Within PBEsol, Mo₂WMn₆Pt₃ [No. 12] is found to have a bulk modulus of 272 GPa.